First-principles data

## Pd5AlI2 in I4/mmm, r2SCAN structure
r2SCAN with spin–orbit coupling results
remark: without dispersion, so weakly bound layers or chains may lie too far apart
product of bulk resistivity and electron mean free path for current along a, with constant mean free path: 31.0 ×10⁻¹⁶ Ω m²
product of bulk resistivity and electron mean free path for current along c, with constant mean free path: 228 ×10⁻¹⁶ Ω m²
resistivity scaling figure of merit ρλ (constant-λ approximation, from orientation-averaged σ): 43.5 ×10⁻¹⁶ Ω m²

## tetragonal LaIrAs in #109, cell and coordinates from the r²SCAN meta-GGA
r2SCAN results
product of bulk resistivity and electron mean free path for current along a, with constant mean free path: 19.5 ×10⁻¹⁶ Ω m²
product of bulk resistivity and electron mean free path for current along c, with constant mean free path: 28.3 ×10⁻¹⁶ Ω m²
resistivity scaling figure of merit ρλ (constant-λ approximation, from orientation-averaged σ): 21.7 ×10⁻¹⁶ Ω m²

## epsilon-Au3In, with b the longer of the a and b axes
r2SCAN results
remark: not checked against measurements
product of bulk resistivity and electron mean free path for current along a, with constant mean free path: 8.38 ×10⁻¹⁶ Ω m²
resistivity–mean free path product for transport along b, constant-λ approximation: 9.36 ×10⁻¹⁶ Ω m²
product of bulk resistivity and electron mean free path for current along c, with constant mean free path: 10.8 ×10⁻¹⁶ Ω m²
direction-averaged ρ₀λ product (constant mean free path approximation): 9.40 ×10⁻¹⁶ Ω m²

## cubic Ni2ZnGe in #225
LAK results
remark: not checked against measurements
ρ₀λ product (constant mean free path approximation): 7.19 ×10⁻¹⁶ Ω m²

## cubic NiZnSb in #216
r2SCAN with spin–orbit coupling results
remark: not checked against measurements
ρ₀λ product (constant mean free path approximation): 10.0 ×10⁻¹⁶ Ω m²

## rhombohedral InP3 in #166, cell and coordinates from the r²SCAN meta-GGA
PBEsol results
product of bulk resistivity and electron mean free path for current along a, with constant mean free path: 58.7 ×10⁻¹⁶ Ω m²
product of bulk resistivity and electron mean free path for current along c, with constant mean free path: 61.7 ×10⁻¹⁶ Ω m²
resistivity scaling figure of merit ρλ (constant-λ approximation, from orientation-averaged σ): 59.7 ×10⁻¹⁶ Ω m²

## delta-Pd2Al3 in P-3m1
TASK results
remark: not checked against measurements
product of bulk resistivity and electron mean free path for current along a, with constant mean free path: 13.2 ×10⁻¹⁶ Ω m²
product of bulk resistivity and electron mean free path for current along c, with constant mean free path: 20.8 ×10⁻¹⁶ Ω m²
direction-averaged ρ₀λ product (constant mean free path approximation): 15.0 ×10⁻¹⁶ Ω m²

## tetragonal YAu2Si2 in #139, cell and coordinates from the r²SCAN meta-GGA
r2SCAN results
product of bulk resistivity and electron mean free path for current along a, with constant mean free path: 18.2 ×10⁻¹⁶ Ω m²
product of bulk resistivity and electron mean free path for current along c, with constant mean free path: 15.5 ×10⁻¹⁶ Ω m²
resistivity scaling figure of merit ρλ (constant-λ approximation, from orientation-averaged σ): 17.2 ×10⁻¹⁶ Ω m²

## CsCl-type ScCd, cell and coordinates from the r²SCAN meta-GGA
r2SCAN with spin–orbit coupling results
ρ₀λ product (constant mean free path approximation): 11.9 ×10⁻¹⁶ Ω m²

## orthorhombic NaBa2O in #67, r2SCAN-optimized geometry with lattice parameters a < c < b
r2SCAN results
remark: without dispersion, so weakly bound layers or chains may lie too far apart
product of bulk resistivity and electron mean free path for current along a, with constant mean free path: 39.9 ×10⁻¹⁶ Ω m²
resistivity–mean free path product for transport along b, constant-λ approximation: 32.6 ×10⁻¹⁶ Ω m²
product of bulk resistivity and electron mean free path for current along c, with constant mean free path: 48.3 ×10⁻¹⁶ Ω m²
resistivity scaling figure of merit ρλ (constant-λ approximation, from orientation-averaged σ): 39.3 ×10⁻¹⁶ Ω m²

## tetragonal Mg2Rh in #139, cell and coordinates from the r²SCAN meta-GGA
HSE06 results
product of bulk resistivity and electron mean free path for current along a, with constant mean free path: 15.0 ×10⁻¹⁶ Ω m²
product of bulk resistivity and electron mean free path for current along c, with constant mean free path: 10.5 ×10⁻¹⁶ Ω m²
resistivity scaling figure of merit ρλ (constant-λ approximation, from orientation-averaged σ): 13.1 ×10⁻¹⁶ Ω m²

## tetragonal SrHg2In2 in #139, cell and coordinates from the r²SCAN meta-GGA
LAK results
product of bulk resistivity and electron mean free path for current along a, with constant mean free path: 13.5 ×10⁻¹⁶ Ω m²
product of bulk resistivity and electron mean free path for current along c, with constant mean free path: 19.4 ×10⁻¹⁶ Ω m²
resistivity scaling figure of merit ρλ (constant-λ approximation, from orientation-averaged σ): 15.1 ×10⁻¹⁶ Ω m²

## orthorhombic Zr2Al3 in #43, crystal structure from r2SCAN, cell edges c, a, b in order of increasing length
LAK results
product of bulk resistivity and electron mean free path for current along a, with constant mean free path: 22.1 ×10⁻¹⁶ Ω m²
resistivity–mean free path product for transport along b, constant-λ approximation: 27.7 ×10⁻¹⁶ Ω m²
product of bulk resistivity and electron mean free path for current along c, with constant mean free path: 14.0 ×10⁻¹⁶ Ω m²
resistivity scaling figure of merit ρλ (constant-λ approximation, from orientation-averaged σ): 19.7 ×10⁻¹⁶ Ω m²

## tetragonal YIrSi3 in #107, cell and coordinates from the r²SCAN meta-GGA
HSE06 results
product of bulk resistivity and electron mean free path for current along a, with constant mean free path: 22.5 ×10⁻¹⁶ Ω m²
product of bulk resistivity and electron mean free path for current along c, with constant mean free path: 18.7 ×10⁻¹⁶ Ω m²
resistivity scaling figure of merit ρλ (constant-λ approximation, from orientation-averaged σ): 21.1 ×10⁻¹⁶ Ω m²

## A15 Mo3Ge
PBEsol results
remark: not checked against measurements
ρ₀λ product (constant mean free path approximation): 9.42 ×10⁻¹⁶ Ω m²

## orthorhombic ZrBi2 in #58, crystal structure from r2SCAN, cell edges c, a, b in order of increasing length
r2SCAN with spin–orbit coupling results
remark: without dispersion, so weakly bound layers or chains may lie too far apart
product of bulk resistivity and electron mean free path for current along a, with constant mean free path: 177 ×10⁻¹⁶ Ω m²
resistivity–mean free path product for transport along b, constant-λ approximation: 74.5 ×10⁻¹⁶ Ω m²
product of bulk resistivity and electron mean free path for current along c, with constant mean free path: 79.7 ×10⁻¹⁶ Ω m²
resistivity scaling figure of merit ρλ (constant-λ approximation, from orientation-averaged σ): 94.9 ×10⁻¹⁶ Ω m²

## orthorhombic PtSi in #62
LAK results
remark: not checked against measurements; the lattice has imaginary phonons at 295 K in one or more functionals
product of bulk resistivity and electron mean free path for current along a, with constant mean free path: 15.1 ×10⁻¹⁶ Ω m²
resistivity–mean free path product for transport along b, constant-λ approximation: 17.4 ×10⁻¹⁶ Ω m²
product of bulk resistivity and electron mean free path for current along c, with constant mean free path: 18.7 ×10⁻¹⁶ Ω m²
direction-averaged ρ₀λ product (constant mean free path approximation): 16.9 ×10⁻¹⁶ Ω m²

## orthorhombic Hf2CuSi4 in #63, crystal structure from r2SCAN, cell edges c, a, b in order of increasing length
HSE06 results
product of bulk resistivity and electron mean free path for current along a, with constant mean free path: 16.1 ×10⁻¹⁶ Ω m²
resistivity–mean free path product for transport along b, constant-λ approximation: 52.3 ×10⁻¹⁶ Ω m²
product of bulk resistivity and electron mean free path for current along c, with constant mean free path: 20.4 ×10⁻¹⁶ Ω m²
resistivity scaling figure of merit ρλ (constant-λ approximation, from orientation-averaged σ): 23.1 ×10⁻¹⁶ Ω m²

## hexagonal CaNi2Si in #194, cell and coordinates from the r²SCAN meta-GGA
r2SCAN results
product of bulk resistivity and electron mean free path for current along a, with constant mean free path: 7.34 ×10⁻¹⁶ Ω m²
product of bulk resistivity and electron mean free path for current along c, with constant mean free path: 35.6 ×10⁻¹⁶ Ω m²
resistivity scaling figure of merit ρλ (constant-λ approximation, from orientation-averaged σ): 9.98 ×10⁻¹⁶ Ω m²

## vasilite (Pd16S7), cell and coordinates from the r²SCAN meta-GGA
r2SCAN with spin–orbit coupling results
ρ₀λ product (constant mean free path approximation): 29.7 ×10⁻¹⁶ Ω m²

## tetragonal SrPtGe3 in #107, cell and coordinates from the r²SCAN meta-GGA
PBEsol results
product of bulk resistivity and electron mean free path for current along a, with constant mean free path: 16.3 ×10⁻¹⁶ Ω m²
product of bulk resistivity and electron mean free path for current along c, with constant mean free path: 20.8 ×10⁻¹⁶ Ω m²
resistivity scaling figure of merit ρλ (constant-λ approximation, from orientation-averaged σ): 17.6 ×10⁻¹⁶ Ω m²

## HgTaS2 in R-3m, r2SCAN structure
PBEsol results
remark: without dispersion, so weakly bound layers or chains may lie too far apart; the lattice has imaginary phonons at 295 K in one or more functionals
product of bulk resistivity and electron mean free path for current along a, with constant mean free path: 14.2 ×10⁻¹⁶ Ω m²
product of bulk resistivity and electron mean free path for current along c, with constant mean free path: 84.4 ×10⁻¹⁶ Ω m²
resistivity scaling figure of merit ρλ (constant-λ approximation, from orientation-averaged σ): 19.6 ×10⁻¹⁶ Ω m²

## orthorhombic Ru2Si in #62, r2SCAN-optimized geometry with lattice parameters b < a < c
PBEsol results
product of bulk resistivity and electron mean free path for current along a, with constant mean free path: 15.3 ×10⁻¹⁶ Ω m²
resistivity–mean free path product for transport along b, constant-λ approximation: 9.33 ×10⁻¹⁶ Ω m²
product of bulk resistivity and electron mean free path for current along c, with constant mean free path: 14.3 ×10⁻¹⁶ Ω m²
resistivity scaling figure of merit ρλ (constant-λ approximation, from orientation-averaged σ): 12.4 ×10⁻¹⁶ Ω m²

## B19 MoRh, r2SCAN-optimized geometry with lattice parameters b < a < c
HSE06 results
remark: the lattice has imaginary phonons at 295 K in one or more functionals
product of bulk resistivity and electron mean free path for current along a, with constant mean free path: 6.90 ×10⁻¹⁶ Ω m²
resistivity–mean free path product for transport along b, constant-λ approximation: 5.21 ×10⁻¹⁶ Ω m²
product of bulk resistivity and electron mean free path for current along c, with constant mean free path: 7.48 ×10⁻¹⁶ Ω m²
resistivity scaling figure of merit ρλ (constant-λ approximation, from orientation-averaged σ): 6.38 ×10⁻¹⁶ Ω m²